Relaxed structures from a DFT study of As on Ga's site at the P core of the perfect 60° dislocation in GaP (F-43m)

They can include metastable forms and reference structures, such as a clean host or a free molecule. Learned potentials proposed many of the starting structures, and made any amorphous part.

Carriers that the clean core traps (288 Ga and 288 P atoms, charge -1, net moment 1 μB), relaxed in r2SCAN:
576
Lattice="18.2202 -18.9769 -0.8794 21.7806 18.9769 0.4988 0 0 15.4207" pbc="T T T"
P 23.843 -0.409 -0.22
P 22.119 -3.562 0.003
Ga 17.616 -2.767 -0.013
Ga 24.336 -2.75 0.007
P 20.065 -6.721 0.145
Ga 22.283 -5.929 0.126
P 15.468 -3.607 0.069
P 19.857 -16.206 0.189
Ga 15.499 -15.42 0.242
Ga 22.144 -15.409 0.19
P 22.299 -13.036 0.217
Ga 24.572 -12.274 0.236
Ga 17.863 -12.25 0.244
P 17.904 -9.888 0.246
P 24.622 -9.877 0.214
Ga 20.119 -9.087 0.203
P 26.88 -6.643 0.19
Ga 15.633 -5.954 0.203
P 29.172 -3.286 0.167
P 15.649 -13.06 0.302
Ga 26.877 -9.066 0.253
Ga 29.135 -5.744 0.252
P 10.662 -0.658 0.267
Ga 13.522 -9.123 0.36
P 13.468 -6.794 0.361
Ga 11.185 -2.927 0.387
P 11.326 -9.901 0.483
Ga 31.637 -2.626 0.454
Ga 9.105 -6.132 0.59
P 38.907 -0.419 0.625
Ga 34.579 0.415 0.64
P 6.883 -6.784 0.696
P 9.096 -3.844 0.708
P 32.28 -0.314 0.664
Ga 4.984 -2.747 0.843
P 35.061 2.754 0.8
Ga 33.112 6.762 0.924
P 5.524 -0.428 1.035
Ga 7.871 0.3 1.045
Ga 1.182 0.424 1.005
Ga 30.893 3.801 0.968
P 30.889 6.101 1.028
P 8.49 2.633 1.107
Ga 28.666 9.879 1.128
P 28.73 3.024 1.167
Ga 10.911 3.321 1.232
P 10.88 5.778 1.212
Ga 26.492 6.818 1.221
P 13.132 9.088 1.233
P 26.456 9.141 1.229
P 24.334 5.948 1.317
Ga 13.125 6.662 1.284
P 19.874 9.079 1.333
Ga 15.389 9.878 1.303
Ga 22.09 9.885 1.311
P 22.147 12.248 1.336
P 15.453 12.269 1.304
Ga 17.724 13.036 1.348
Ga 24.361 13.071 1.3
P 15.621 2.729 1.414
Ga 17.837 3.543 1.443
Ga 24.469 3.594 1.377
P 17.693 5.915 1.362
Ga 19.912 6.712 1.361
P 17.924 15.403 1.403
P 24.535 15.427 1.375
Ga 20.209 16.215 1.415
P 13.861 -0.512 1.497
P 22.314 2.754 1.461
Ga 16.01 0.37 1.596
P 20.522 -0.42 1.682
P 27.157 -0.337 1.7
Ga 22.691 0.405 1.668
P 18.756 -3.571 1.936
Ga 20.943 -2.767 1.901
Ga 29.088 0.849 1.88
P 25.573 -3.507 1.977
Ga 14.345 -2.81 1.978
Ga 27.83 -2.641 2.021
Ga 18.787 -15.405 2.124
Ga 21.192 -12.243 2.145
P 21.242 -9.872 2.133
Ga 23.482 -9.086 2.131
P 16.743 -6.742 2.131
P 23.447 -6.705 2.069
Ga 18.933 -5.931 2.065
Ga 25.683 -5.889 2.094
P 16.543 -16.23 2.156
P 18.952 -13.04 2.164
Ga 14.591 -12.245 2.244
P 27.997 -9.912 2.199
Ga 16.805 -9.095 2.178
P 30.267 -6.61 2.21
P 14.611 -9.904 2.273
Ga 12.37 -6.033 2.306
Ga 32.558 -5.882 2.346
P 12.255 -3.713 2.292
Ga 10.225 -9.162 2.433
P 32.722 -3.499 2.39
P 10.201 -6.856 2.49
Ga 35.069 -2.751 2.455
Ga 5.843 -5.967 2.647
P 35.597 -0.419 2.56
Ga 37.874 0.402 2.56
Ga 31.357 0.668 2.63
P 5.932 -3.629 2.746
Ga 8.144 -2.971 2.675
Ga 34.087 3.631 2.748
P 34.17 5.963 2.83
P 2.215 -0.395 2.928
P 31.888 2.948 2.863
P 8.763 -0.704 2.998
Ga 4.504 0.414 2.96
P 5.013 2.754 2.994
Ga 7.365 3.478 3.03
P 7.466 5.876 3.05
Ga 29.796 6.832 2.98
P 29.771 9.143 3.034
Ga 27.653 3.775 3.11
P 27.595 6.088 3.134
Ga 9.751 6.632 3.12
Ga 12.008 9.932 3.14
P 12.171 2.613 3.198
P 14.302 5.889 3.234
Ga 23.229 6.736 3.248
P 16.519 9.08 3.239
P 23.184 9.092 3.232
Ga 25.375 9.919 3.171
P 25.411 12.259 3.213
Ga 12.618 0.241 3.314
P 25.574 2.802 3.311
Ga 14.407 3.497 3.301
P 21.036 5.923 3.294
Ga 16.542 6.697 3.276
Ga 18.76 9.868 3.26
P 18.826 12.239 3.274
Ga 21.066 13.043 3.273
P 21.265 15.407 3.333
Ga 23.511 16.243 3.317
P 19 2.75 3.395
Ga 21.189 3.56 3.374
P 17.19 -0.425 3.57
P 23.843 -0.409 3.635
Ga 19.365 0.395 3.571
Ga 25.986 0.471 3.582
Ga 17.616 -2.767 3.842
P 15.468 -3.606 3.924
P 22.119 -3.562 3.858
Ga 24.336 -2.75 3.862
P 19.857 -16.206 4.044
Ga 22.144 -15.409 4.045
P 20.065 -6.721 4.001
P 26.88 -6.643 4.045
Ga 22.283 -5.929 3.981
P 29.172 -3.286 4.022
Ga 15.499 -15.42 4.097
P 22.299 -13.036 4.073
Ga 24.572 -12.274 4.091
Ga 17.863 -12.25 4.099
P 17.904 -9.888 4.101
P 24.622 -9.877 4.069
Ga 20.119 -9.087 4.059
Ga 26.876 -9.066 4.108
Ga 15.633 -5.954 4.058
Ga 29.135 -5.745 4.107
P 10.661 -0.658 4.121
P 15.649 -13.06 4.157
Ga 13.522 -9.123 4.215
P 13.468 -6.794 4.217
Ga 11.185 -2.927 4.242
P 11.326 -9.901 4.338
Ga 31.636 -2.626 4.309
Ga 9.106 -6.132 4.445
P 38.907 -0.419 4.48
P 32.278 -0.314 4.519
Ga 34.578 0.415 4.496
P 6.883 -6.783 4.551
P 9.096 -3.844 4.563
Ga 4.984 -2.747 4.698
P 35.061 2.754 4.655
Ga 30.893 3.801 4.823
Ga 33.113 6.762 4.78
P 5.524 -0.428 4.89
Ga 7.871 0.3 4.9
Ga 1.182 0.424 4.861
P 30.889 6.101 4.883
P 8.49 2.633 4.963
P 28.731 3.023 5.022
Ga 28.666 9.879 4.984
Ga 10.911 3.321 5.087
P 10.88 5.778 5.068
Ga 13.125 6.662 5.139
Ga 26.492 6.818 5.076
P 13.132 9.088 5.088
P 26.456 9.141 5.084
Ga 24.469 3.594 5.233
P 17.693 5.915 5.218
P 24.334 5.948 5.172
Ga 19.912 6.712 5.217
P 19.874 9.079 5.188
Ga 15.389 9.878 5.158
Ga 22.09 9.885 5.166
P 22.147 12.248 5.191
P 15.453 12.269 5.159
Ga 17.724 13.036 5.203
Ga 24.361 13.071 5.156
P 24.536 15.427 5.23
P 15.621 2.729 5.269
P 22.314 2.754 5.317
Ga 17.837 3.543 5.299
P 17.924 15.403 5.258
Ga 20.209 16.215 5.27
P 13.861 -0.511 5.352
P 20.522 -0.42 5.537
Ga 16.01 0.37 5.451
Ga 22.692 0.405 5.524
P 27.158 -0.337 5.556
Ga 29.088 0.849 5.741
P 18.756 -3.571 5.791
P 25.573 -3.507 5.832
Ga 14.345 -2.81 5.833
Ga 20.944 -2.767 5.757
P 23.447 -6.705 5.924
Ga 18.933 -5.931 5.92
Ga 25.683 -5.889 5.949
Ga 27.83 -2.641 5.877
P 16.542 -16.23 6.012
Ga 18.787 -15.405 5.979
P 18.952 -13.04 6.02
Ga 21.192 -12.243 6.001
P 21.242 -9.872 5.989
Ga 16.805 -9.095 6.033
Ga 23.482 -9.085 5.986
P 16.743 -6.742 5.986
Ga 14.591 -12.245 6.099
P 14.611 -9.904 6.128
P 27.997 -9.912 6.054
P 30.267 -6.61 6.065
P 12.255 -3.713 6.147
Ga 12.37 -6.033 6.161
Ga 32.558 -5.882 6.201
P 32.722 -3.498 6.245
Ga 10.225 -9.162 6.289
P 10.201 -6.856 6.346
Ga 35.069 -2.751 6.31
P 35.596 -0.419 6.415
Ga 37.874 0.402 6.415
Ga 5.844 -5.967 6.502
Ga 8.144 -2.97 6.53
Ga 31.358 0.668 6.486
P 5.932 -3.629 6.601
Ga 34.087 3.631 6.604
P 31.888 2.948 6.718
P 34.17 5.963 6.686
P 2.215 -0.395 6.783
Ga 4.505 0.414 6.815
P 5.013 2.754 6.85
Ga 29.796 6.832 6.836
P 8.763 -0.704 6.853
Ga 7.365 3.478 6.885
P 7.466 5.876 6.905
P 29.771 9.143 6.889
Ga 27.653 3.775 6.966
P 27.596 6.087 6.989
Ga 9.751 6.632 6.975
Ga 12.008 9.932 6.995
Ga 25.375 9.919 7.026
P 12.171 2.613 7.053
P 14.302 5.889 7.089
P 21.036 5.923 7.149
Ga 16.542 6.697 7.132
Ga 23.229 6.736 7.103
P 16.519 9.08 7.094
P 23.184 9.092 7.087
Ga 18.76 9.868 7.115
P 18.826 12.239 7.129
P 25.411 12.259 7.068
Ga 21.066 13.044 7.128
Ga 12.618 0.241 7.17
P 25.574 2.802 7.167
Ga 14.407 3.497 7.156
Ga 21.189 3.56 7.229
P 21.265 15.407 7.188
Ga 23.511 16.243 7.172
P 19 2.75 7.25
P 17.19 -0.425 7.425
Ga 19.365 0.395 7.426
Ga 25.986 0.471 7.438
P 23.844 -0.409 7.49
P 22.119 -3.562 7.713
Ga 17.616 -2.767 7.697
Ga 24.336 -2.75 7.717
Ga 22.283 -5.929 7.836
P 15.467 -3.606 7.779
P 19.857 -16.206 7.899
Ga 22.144 -15.409 7.9
P 22.299 -13.036 7.928
Ga 24.572 -12.274 7.946
P 24.622 -9.877 7.924
Ga 20.119 -9.087 7.914
P 20.065 -6.721 7.856
P 26.88 -6.643 7.9
Ga 15.633 -5.954 7.914
P 29.172 -3.286 7.878
Ga 15.499 -15.42 7.952
P 15.649 -13.06 8.012
Ga 17.863 -12.25 7.954
P 17.904 -9.888 7.956
Ga 26.877 -9.066 7.963
Ga 29.135 -5.745 7.962
P 10.662 -0.658 7.976
Ga 13.522 -9.123 8.07
P 13.468 -6.794 8.072
Ga 11.185 -2.928 8.097
P 11.326 -9.901 8.194
Ga 31.636 -2.626 8.165
Ga 9.106 -6.132 8.3
P 38.907 -0.419 8.335
P 6.883 -6.783 8.406
P 9.096 -3.843 8.418
P 32.279 -0.314 8.374
Ga 34.578 0.415 8.351
P 35.061 2.754 8.51
Ga 4.984 -2.747 8.553
Ga 33.112 6.762 8.635
P 5.524 -0.428 8.745
Ga 1.182 0.424 8.716
Ga 30.893 3.8 8.679
P 30.889 6.101 8.738
Ga 7.871 0.3 8.755
P 8.49 2.633 8.818
Ga 28.666 9.879 8.839
P 28.731 3.023 8.878
Ga 10.911 3.321 8.942
P 10.88 5.778 8.923
Ga 26.492 6.818 8.931
P 13.132 9.088 8.943
P 26.456 9.141 8.939
P 24.334 5.948 9.028
Ga 13.125 6.662 8.994
P 19.874 9.079 9.043
Ga 15.389 9.878 9.013
Ga 22.09 9.885 9.021
P 22.147 12.248 9.047
P 15.453 12.269 9.014
Ga 24.361 13.071 9.011
P 15.621 2.729 9.124
Ga 24.469 3.594 9.088
P 17.693 5.915 9.073
Ga 19.912 6.712 9.072
Ga 17.724 13.036 9.058
P 17.924 15.403 9.113
P 24.536 15.427 9.085
Ga 20.209 16.215 9.125
P 13.862 -0.511 9.207
P 22.314 2.754 9.172
Ga 17.837 3.543 9.154
Ga 16.01 0.37 9.306
P 20.522 -0.42 9.392
P 27.158 -0.337 9.412
Ga 22.691 0.405 9.379
P 18.756 -3.571 9.646
Ga 20.944 -2.767 9.612
Ga 29.088 0.849 9.598
P 25.573 -3.507 9.688
Ga 14.345 -2.81 9.688
Ga 27.83 -2.641 9.732
Ga 18.787 -15.405 9.834
P 21.242 -9.872 9.844
Ga 23.482 -9.086 9.842
P 16.743 -6.742 9.841
P 23.447 -6.705 9.779
Ga 18.933 -5.931 9.775
Ga 25.683 -5.889 9.804
P 16.543 -16.23 9.867
P 18.952 -13.04 9.875
Ga 21.192 -12.243 9.856
P 27.997 -9.912 9.909
Ga 16.805 -9.095 9.888
P 30.267 -6.61 9.92
Ga 14.591 -12.245 9.954
P 14.611 -9.904 9.983
Ga 12.37 -6.033 10.016
P 12.255 -3.713 10.002
Ga 10.225 -9.162 10.144
Ga 32.558 -5.882 10.056
P 32.722 -3.499 10.1
P 10.201 -6.856 10.201
Ga 35.07 -2.751 10.165
P 35.597 -0.419 10.27
Ga 37.875 0.402 10.27
Ga 31.359 0.668 10.342
Ga 5.844 -5.967 10.357
Ga 8.144 -2.97 10.386
P 5.933 -3.629 10.456
Ga 34.087 3.631 10.459
P 34.17 5.963 10.541
P 2.215 -0.395 10.638
P 31.888 2.948 10.573
P 8.763 -0.703 10.708
Ga 4.505 0.414 10.67
P 5.013 2.754 10.705
Ga 7.365 3.478 10.74
Ga 29.796 6.832 10.691
P 29.771 9.143 10.744
Ga 27.653 3.775 10.821
P 7.466 5.876 10.76
P 27.595 6.087 10.844
Ga 9.751 6.632 10.83
P 12.171 2.613 10.908
P 14.302 5.889 10.944
P 16.519 9.08 10.949
P 23.184 9.092 10.942
Ga 12.008 9.932 10.85
Ga 25.375 9.919 10.881
P 25.411 12.259 10.923
Ga 12.618 0.241 11.025
P 25.574 2.802 11.022
Ga 14.407 3.497 11.011
P 21.036 5.923 11.005
Ga 16.542 6.697 10.987
Ga 23.229 6.736 10.958
Ga 18.76 9.868 10.97
P 18.826 12.239 10.984
Ga 21.066 13.044 10.983
P 21.265 15.407 11.043
Ga 23.511 16.243 11.027
P 19 2.75 11.105
Ga 21.189 3.56 11.084
P 17.19 -0.425 11.28
P 23.843 -0.409 11.345
Ga 19.365 0.395 11.281
Ga 25.986 0.47 11.293
P 15.468 -3.606 11.634
P 22.119 -3.562 11.568
Ga 17.616 -2.767 11.552
Ga 24.336 -2.75 11.572
P 20.065 -6.721 11.711
Ga 22.283 -5.929 11.691
P 29.172 -3.286 11.733
P 19.857 -16.206 11.754
Ga 15.499 -15.42 11.807
Ga 22.144 -15.409 11.755
P 22.299 -13.036 11.783
Ga 24.572 -12.274 11.801
Ga 17.863 -12.25 11.81
P 17.904 -9.888 11.811
P 24.622 -9.877 11.779
Ga 20.119 -9.087 11.769
Ga 26.877 -9.066 11.818
P 26.88 -6.643 11.755
Ga 15.633 -5.954 11.769
Ga 29.135 -5.745 11.817
P 10.662 -0.658 11.832
P 15.649 -13.06 11.867
Ga 13.522 -9.123 11.925
P 13.468 -6.794 11.927
P 11.326 -9.901 12.049
Ga 11.185 -2.927 11.952
Ga 31.637 -2.626 12.02
Ga 9.106 -6.132 12.155
P 38.907 -0.419 12.191
P 32.28 -0.314 12.23
Ga 34.579 0.415 12.206
P 6.883 -6.783 12.261
P 9.096 -3.844 12.273
Ga 4.984 -2.747 12.409
P 35.061 2.754 12.365
Ga 30.893 3.801 12.534
Ga 33.112 6.762 12.49
P 5.525 -0.428 12.6
Ga 7.872 0.301 12.611
Ga 1.182 0.424 12.571
P 30.889 6.101 12.594
P 8.49 2.634 12.673
P 28.73 3.023 12.733
Ga 28.666 9.879 12.694
Ga 10.911 3.322 12.797
P 10.88 5.778 12.778
Ga 13.125 6.663 12.849
Ga 26.492 6.818 12.786
P 13.132 9.088 12.798
P 26.456 9.141 12.794
Ga 24.469 3.594 12.943
P 17.693 5.915 12.928
P 24.334 5.948 12.883
Ga 19.912 6.712 12.927
P 19.874 9.079 12.898
Ga 15.389 9.878 12.868
Ga 22.09 9.885 12.877
P 22.147 12.248 12.902
P 15.453 12.269 12.87
Ga 17.724 13.036 12.913
Ga 24.361 13.071 12.866
P 24.536 15.427 12.94
P 15.621 2.729 12.979
P 22.314 2.754 13.027
Ga 17.837 3.543 13.009
P 17.924 15.403 12.968
Ga 20.209 16.215 12.98
P 13.861 -0.512 13.062
P 20.522 -0.42 13.247
Ga 16.01 0.37 13.162
Ga 22.691 0.405 13.234
P 27.158 -0.337 13.266
Ga 29.089 0.848 13.449
P 18.756 -3.571 13.501
P 25.573 -3.507 13.543
Ga 14.345 -2.811 13.543
Ga 20.943 -2.767 13.467
P 23.447 -6.705 13.634
Ga 18.933 -5.931 13.631
Ga 27.83 -2.641 13.587
P 16.543 -16.23 13.722
Ga 18.787 -15.405 13.69
P 18.952 -13.04 13.73
Ga 21.192 -12.243 13.711
P 21.242 -9.872 13.699
Ga 16.805 -9.095 13.744
Ga 23.482 -9.086 13.697
P 16.743 -6.742 13.697
Ga 25.683 -5.889 13.659
Ga 14.591 -12.245 13.809
P 14.611 -9.904 13.838
P 27.997 -9.912 13.764
P 30.267 -6.61 13.775
Ga 12.37 -6.032 13.871
Ga 32.558 -5.882 13.911
P 12.255 -3.713 13.858
Ga 10.225 -9.161 13.999
P 32.722 -3.499 13.956
Ga 35.07 -2.751 14.021
P 10.2 -6.856 14.056
P 35.597 -0.419 14.125
Ga 37.875 0.402 14.126
Ga 5.843 -5.967 14.213
Ga 8.144 -2.971 14.241
Ga 31.358 0.668 14.196
P 5.933 -3.629 14.311
Ga 34.087 3.631 14.314
P 31.888 2.948 14.428
P 34.17 5.963 14.396
P 2.215 -0.395 14.494
Ga 4.505 0.414 14.525
Ga 29.796 6.833 14.546
P 8.764 -0.704 14.564
P 5.013 2.754 14.56
Ga 7.364 3.478 14.595
P 7.466 5.876 14.615
P 29.771 9.143 14.599
Ga 27.653 3.776 14.676
P 27.595 6.088 14.7
Ga 9.751 6.632 14.685
Ga 12.008 9.932 14.706
Ga 25.375 9.919 14.736
P 12.171 2.613 14.763
P 14.302 5.889 14.799
Ga 16.542 6.697 14.842
Ga 23.229 6.736 14.813
P 16.519 9.08 14.805
P 23.184 9.092 14.798
Ga 18.76 9.868 14.825
P 18.826 12.239 14.839
P 25.411 12.259 14.778
Ga 21.066 13.044 14.838
Ga 12.618 0.241 14.879
P 25.574 2.802 14.877
Ga 14.407 3.497 14.867
Ga 21.189 3.56 14.939
P 21.036 5.923 14.86
P 21.265 15.407 14.899
Ga 23.511 16.243 14.882
P 19 2.75 14.961
P 17.19 -0.425 15.136
Ga 19.365 0.395 15.136
Ga 25.986 0.47 15.148
